First-principles data

Calculations on the (102) face of FeTa4SiB2 (I4/mcm) with r2SCAN yield a surface energy of 3.14 J/m².
With r2SCAN, we obtain for a neutral niobium vacancy defect in lithium niobite (NbLiO2) a change of the net moment by a vacancy of 1 μB.